First-principles data

## Si: the Si(001) surface with 1 B, 2 Cl and 1 H added, structure abcf92
DFT (r2SCAN) results
energy relative to the starting structure: 0.01 eV

## HfO2: monoclinic HfO2 with 1 Mg and 1 O added, in charge state +2, structure d2be5b
PBEsol results
energy relative to the starting structure: 0.37 eV